Simulation summary

germanium (100) surface, initially bare with p(2×2) buckled dimers, with 9.4 × 10¹⁴ I atoms/cm² adsorbed, 1.28 nm² cell by r2SCAN+rVV10 (remark: a rebuilt layer, which a real surface needn't reach) -> mean Bader charge of lifted surface Ge bonded to 2 I from the added atoms, before modification 0.08 e, average Bader atomic charge after the modification, for lifted surface Ge bonded to 2 of the added I 0.53 e, avg. d(Ge–Ge) of intact backbonds before modification (lifted surface Ge bound to 2 added I) 2.530 angstrom, final (post-modification) average length of the surviving Ge–Ge back bonds of a lifted surface Ge that has gained 2 I from the added atoms 2.604 angstrom
GaN (0001) face bearing NH$_{3}$ on one in four first-layer Ga atoms and NH$_{2}$ on all the others, once it has adsorbed 7.6 HF/nm², 1.05 nm² cell by r2SCAN+rVV10 (remark: the polar slab has an unscreened field) -> average Bader charge, before surface modification, on surface Ga atoms that receive 1 added F 1.68 e, mean net atomic charge (Bader) after modification, surface Ga with 1 added F neighbours 1.77 e, mean interatomic distance, prior to modification, along the Ga–N back bonds that stay intact, for surface Ga binding 1 added F 1.949 angstrom, mean bond distance from surface Ga carrying 1 added F to its back-bonded N neighbors, intact bonds, after modification 1.930 angstrom